| crystal | method | remark | S interstitial(cy) migration barrier along [11-4] [eV] |
|---|---|---|---|
| sulfur grain boundary diffusion in fcc silver at the Σ9 (221)[1-10] symmetric tilt GB | RPBE | the same calculation in r2SCAN missed its lab check; may depend on the cell's width | 0.86 |